DFT results

Formula & Space group & Case & Functional & Remark & Fermi level above E_V at which the stable charge state changes between +1 and 0, for a hydrostatic volume change of +1.5% [eV] & (+1/0) charge transition level above the VBM at +2% biaxial strain in the (001) plane [eV] & CTL (+1/0) from the valence band edge at +1% strain, [100] uniaxial loading, most favourable orientation [eV] \\
\hline
anatase TiO2 & I41/amd, no. 141 & Sn_Ti defect, in its lowest form at each charge & HSE06 & an unsure charge correction; the supercell may bias an open shell's anisotropy; not checked against measurements & 0.624 & 0.657 & 0.645 \\